First-principles data

At the transition-state theory on r²SCAN+rVV10 (no better than guessing on published processes) level, the initial uptake of Mo(CO)6 with no inhibitor on bare Cu(111) surface relative to amorphous SiO2 with 4.1 OH nm⁻² (10 Pa precursor partial pressure) (remark: this method missed its lab check on sticking probabilities; first steps on ideal surfaces, not a film's selectivity; one patch of a glass that a learned potential made; the limits are for a further step that takes 1 s or no time; the slab has a lower form; this approach missed its lab check on selectivity; uptake on Cu(111) may be too high) shows a lower limit of the common logarithm of the Cu(111)-to-SiO2 uptake-rate ratio at 350 °C of 4.7 and an upper limit of log10 of the uptake rate on Cu(111) over that on SiO2 at 350 °C of 8.1.